Calculated properties

1. zincblende SiC, substitutional scandium impurity at the silicon site, charge -1, defect conc. 1E20 cm-3, w/o free-carrier scattering: r2SCAN + T-matrix and Boltzmann transport (remark: this method missed its lab check on dopants that give free carriers; the defect's scattering is probably a little low) average defect scattering rate of 2 THz phonons from the force-constant difference alone 0.19 ns⁻¹, average defect scattering rate of 3 THz phonons from the force-constant difference alone 1.0 ns⁻¹, average defect scattering rate of 4 THz phonons from the force-constant difference alone 4.2 ns⁻¹, average defect scattering rate of 6 THz phonons from the force-constant difference alone 65 ns⁻¹, average defect scattering rate of 8 THz phonons from the force-constant difference alone 150 ns⁻¹, average defect scattering rate of 12 THz phonons from the force-constant difference alone 37 ns⁻¹
2. orthorhombic Al2Ti (space group Cmmm), titanium on the aluminum site, Wyckoff multiplicity 4, site symmetry m2m, a < b: RPBE + dilute-defect thermodynamics with r2SCAN vibrations (remark: not checked against measurements) log10 of the equilibrium defect concentration per lattice site at 400 °C in the stoichiometric crystal -9.0, log10 ceq (per lattice site) at 400 °C, Al-rich by 0.2 at.% -14.1, log10 ceq (per lattice site) at 400 °C, Ti-rich by 0.2 at.% -4.0
3. gaseous MoO(OEt), name: ethoxooxomolybdenum: binary-encounter-Bethe (BEB) theory on Hartree-Fock orbitals with an ωB97M-V threshold (remark: not checked against measurements; Hartree-Fock's electronic state may differ from DFT's) total electron ionization (EI) cross-section maximum 12.4 Å², incident electron energy at maximum ionization cross section 84 eV
4. Si dangling bond (backed by two N and one O) with added H near the interface of SiO2 on Si3N4, in the amorphous Si3N4, 0.7 Å away from interface 2: DFT-HSE06 (remark: one site in one model; shallow levels aren't counted; a lower structure may be missing) q for E_VBM ≤ EF ≤ E_CBM in a-Si3N4 0.00 e